Simulation summary

LuSc3S4F4 (I4mm); HSE; highest zone-centre vibration of the computed cell 430.5 cm⁻¹; energy of mixing from ScSF and LuSF in the P4/nmm structure 12.05 meV/atom
Bi2Te2S (C2/m, monoclinic); r2SCAN+D3(BJ); highest zone-centre vibration of the computed cell 203.8 cm⁻¹
Cr4In (P-1, triclinic); MACE-MPA-0 (machine-learned potential); highest zone-centre vibration of the computed cell 229.2 cm⁻¹
CaIn2Sb (C2/m, monoclinic); r²SCAN (remark: doubtful: the k-mesh, or the interpolation on it, may be too coarse); highest zone-centre vibration of the computed cell 179.2 cm⁻¹
Ba2YLuO5 (P1); r²SCAN; highest zone-centre vibration of the computed cell 650.9 cm⁻¹; energy of mixing from Ba2Lu2O5 and Ba2Y2O5 in the Ima2 structure 0.042 meV/atom
MnFe2Al2In (I4/mmm, tetragonal); MACE-MPA-0 (machine-learned potential) (remark: doubtful: it relaxed to a cell whose proportions differ from the given one's by over 8%); highest zone-centre vibration of the computed cell 303.7 cm⁻¹; energy of mixing from MnFe2Al3 and MnFe2In3 in the P4/mmm structure 62.62 meV/atom
NbAgCo2Ni2 (Imm2); HSE (remark: doubtful); highest zone-centre vibration of the computed cell 367.0 cm⁻¹; energy of mixing from NbAgCo4 and NbAgNi4 in the F-43m structure -9.916 meV/atom
w-BAs; r²SCAN; highest zone-centre vibration of the computed cell 709.9 cm⁻¹